## a-InGaZnO4 (low density, 4.75 g/cc), In atom (bonded to 5 O; 3.54 Å from the defect) at an O vacancy (charge +2; the missing O was bonded to 2 In and 1 Zn; nearest metals In at 2.2 Å, Zn at 2.3 Å, In at 2.4 Å, Ga at 3.2 Å and In at 3.5 Å)
r²SCAN results
remark: such values missed their lab check, which had only other elements; a learned potential made the glass; includes a lasting rearrangement of the glass
nuclear quadrupole interaction constant C_Q(¹¹⁵In): 358 MHz
electric field gradient asymmetry parameter: 0.38